Computed values

We ran DFT (PBE) on the N(O) defect (next to 2 Ir and 1 Ti) in orthorhombic TiIr2NbO8 (No. 65) (1 out of 16) and found that its substitution energy is 2.5 eV.
When the Li(Zn) defect (site 2 of 4) in rhombohedral MgZn4SSe4 (No. 160) (1 out of 12) is calculated with PET-OMat-S (machine-learned potential), the substitution energy is -0.4 eV.
We ran DFT (LDA) on the Tl(Cd) defect in orthorhombic CdInAlO4 (No. 74) (1 out of 4) (remark: doubtful: it includes the strain energy of another functional's geometry) and found that its substitution energy is 1.4 eV.
We ran DFT (PBEsol) on Ni substituting for Fe (site 2 of 2) in Fe6PtPd (P4/mmm) (1 in 24) and found that its substitution energy is -0.4 eV.
When the In(Pb) defect in β-lead monoxide (No. 57) (1 out of 16) is calculated with r2SCAN+rVV10 (remark: doubtful: it includes the strain energy of another functional's geometry), the substitution energy is 0.5 eV.
We ran DFT (r2SCAN) on Ge substituting for P (next to 4 Al) in InAl2P2As (P3m1) (1 in 8) (remark: doubtful: it includes the strain energy of another functional's geometry) and found that its substitution energy is 2.1 eV.
When In substituting for Ga in GaAlPAs (Pmm2) (1 in 8) is calculated with DFT (LDA) (remark: doubtful: it includes the strain energy of another functional's geometry), the substitution energy is 0.3 eV.
When the Zr(Y) defect in AlB2-type yttrium diboride (1 out of 8) is calculated with DFT (PBEsol), the substitution energy is -1.1 eV.
We ran DFT (PBE) on Ti substituting for Zr (3-fold site) in ZrWN2 (P3) (1 in 9) (remark: doubtful: it includes the strain energy of another functional's geometry) and found that its substitution energy is 0.0 eV.
When the Pt(Co) defect in rhombohedral CoNiSi4 (No. 166) (1 out of 4) is calculated with revPBE, the substitution energy is 0.5 eV.
When the In(Si) defect (site 4 of 5) in trigonal SnSi5 (No. 164) (1 out of 30) is calculated with DFT (PBEsol), the substitution energy is 0.7 eV.
We ran rVV10 on the Ga(Ge) defect (next to 3 S) in monoclinic SnGeSSe (No. 6) (1 out of 8) and found that its substitution energy is 0.3 eV.